DFT results

[r2SCAN+D3(BJ)-ATM] tetragonal Ca4Li2PNSe2 (I4/mmm, No. 139) (remark: doubtful: the cell and its end members may not have kept one structure): E_mix (ref. LiCa2NSe and LiCa2PSe, both P4/mmm) = -18.09 meV atom⁻¹